crystal & symmetry & system & functional & lowest optical phonon at the zone centre (negative if imaginary) [cm⁻¹] \\
\hline
Ni3Si & Fm-3m & - & MACE-MPA-0 (machine-learned potential) & 199.6 \\
InCl2Br & C2/m & - & PET-OMat-S+D3(BJ) (machine-learned potential) & 53.31 \\
HfRu2Si2 & I4/mmm & - & r2SCAN meta-GGA & 85.49 \\
ordered In0.5Ga0.25Al0.25As0.75P0.25 & Cm & -1% biaxial strain in the (001) plane & HSE06 hybrid DFT & 53.19 \\